DFT results

Crystal & Symmetry & System & observed & Theory & Remark & Result \\
\hline
BaSrLaTaO$_6$ & Cm & - & - & SevenNet-0 (machine-learned potential) & - & maximum zone-centre vibrational frequency of the computational cell 743.5 cm^-1 \\
CaCo$_2$SiGa & I4mm & - & - & HSE06 & without LO-TO splitting & ω$_{max}$(Γ) 424 cm^-1 \\
Rh$_2$CuAl$_5$ & Pm & - & - & SCAN & doubtful: it includes the strain energy of another functional's geometry & enthalpy of formation -0.7 eV per atom \\
SrPtNi & Imma & - & - & r²SCAN & - & mass density 10.35 g cm⁻³; average nearest-neighbor distance 2.803 Å; lattice parameter a 5.291 Å; cell parameter along the b axis 5.534 Å; c lattice constant 7.484 Å; avg. NN distance at the Pt site (6 neighbors) 2.707 Å \\
Hg$_2$SnSiAs$_4$ & I$\bar{4}$ & - & - & r²SCAN & - & lattice parameter a 6.022 Å; c lattice constant 11.58 Å; mass density 6.705 g cm⁻³; average nearest-neighbor distance 2.477 Å \\
BaSr$_2$O$_3$ & Immm & - & - & HSE06 & - & enthalpy of formation -2.7 eV per atom \\
CaScAs & P4/nmm & - & - & HSE06 & - & calculated band-gap energy 0.0 eV \\
LiCuGa$_2$Se$_2$S$_2$ & C2 & - & - & PET-OMat-S+D3(BJ) (machine-learned potential) & - & atomic volume 20 Å3/atom \\
HfZrS3Se & Pm & +2% uniaxial strain along [001], other dimensions held & - & HSE06+D3 & - & calculated direct gap E$_g$,dir 1.748 eV; energy difference ΔE with respect to the unstrained lattice 3.766 meV/atom; longitudinal stress in uniaxial tension (+) or compression (−) 2.569 GPa \\
wurtzite MgSe & P6$_3$mc & +2.4% (10$\bar{1}$0) biaxial strain & unstrained MgSe (zinc blende, F-43m): band gap = 4.05 eV (300 K) & HSE06 & - & calculated direct gap E$_g$,dir 3.454 eV \\
CsI2 & C2/m & - & - & RS-DDH & - & calculated band-gap energy 3.1 eV \\
GaAl4N5 & Imm2 & - & - & PBEsol & - & enthalpy of formation -1.3 eV per atom \\